wurtzite AlN (space group P63mc), Y on Al's site next to interstitial N, charge 0, spin 1/2, about Cs symmetry, nucleus: N with 1 N at 1.34 Å, 2 Al at 1.79 to 1.91 Å and 1 Y at 2.29 Å, part of the defect and with the most spin, mean of 2 alike by HSE06 hybrid DFT => atomic p spin population ρ<sub>p</sub> (PAW sphere) 0.260 electrons
monoclinic zirconia (space group #14), Te-on-O substitution, charge +1, spin 1/2, on the O site with 3 Zr at a mean 2.09 Å, about C1 symmetry, nucleus: O with 3 Zr at 2.05 to 2.31 Å, 2.64 Å from the atom with the most spin by HSE06 hybrid DFT (remark: this charge is never the stable one) => atomic p spin population ρ<sub>p</sub> (PAW sphere) 0.074 electrons
α-Al2O3 (space group R-3c), C on O's site next to Si on Al's site, charge +1, spin 1, about C1 symmetry, nucleus: O with 4 Al at 1.85 to 1.99 Å, 2.66 Å from the atom with the most spin by HSE06 hybrid DFT => atomic p spin population ρ<sub>p</sub> (PAW sphere) 0.038 electrons
anatase titanium dioxide (space group #141), Cr-on-Ti substitution, charge +1, spin 1/2, about Cs symmetry, nucleus: O with 2 Ti at 1.93 to 1.96 Å and 1 Cr at 1.98 Å, 1.98 Å from the atom with the most spin by HSE06 hybrid DFT => atomic p spin population ρ<sub>p</sub> (PAW sphere) -0.015 electrons